First-principles data

- indium(III) phosphide, Be(In)-Sn(In) complex, charge 0: DFT (r2SCAN) average partial charge from Bader analysis of 2 indium atoms 5.4 Å away from the defect center 0.82 e, Bader charge of one In atom 6.1 Å from the defect center 0.82 e, Bader charge of one In atom 6.3 Å from the defect center 0.82 e